First-principles data

Formula & Space group & Case & Method & Result \\
\hline
LaRhPdP2 & - & (100)-oriented film, film thickness ~8 Å, plane indexed on the ordered lattice, Y replacing the outermost La atoms & PBEsol & average nearest-neighbor distance 2.466 Å; thickness d from the bottommost to the topmost atom 6.678 Å; nearest-neighbour distance from a substitution site to the rest of the slab 2.818 Å \\
Ti3VCN3(11-20) surface & R3m & 5.9 Å thick film & PBEsol & E_vac − EF 3.65 eV \\
TiTaAlN(11-20) surface & P-6m2 & 7.5 Å thick film & GAM & E_vac − EF 3.51 eV \\
Ir3Zn2 & R-3m & (10-11) surface, 4.7 Å film & r2SCAN & theoretical band-gap energy 0.00 eV \\